Computed values

| formula | symmetry | system | theory | calculated smallest valence-to-conduction band gap at the same k-point [eV] | experiment |
|---|---|---|---|---|---|
| β-Ga2O3 | C2/m | (100) surface, 6.1 Å film | LDA | 1.889 | bulk Ga2O3 (β, C2/m): smallest direct gap = 4.9 eV (ARPES) |
| ordered W0.5Mo0.5O3 | Amm2 | - | LAK | 1.382 | - |